DFT results

Ti5Te4 (I4/m, no. 87), 600 K by r2SCAN (remark: These force constants put the top of the spectrum at 262 cm⁻¹, where frozen waves give 276, so the fit is doubtful) -> median MFP of heat-carrying phonons 14 nm, v_median of heat-carrying phonons 2.2 km s⁻¹, median lifetime of the phonons responsible for heat conduction 6.1 ps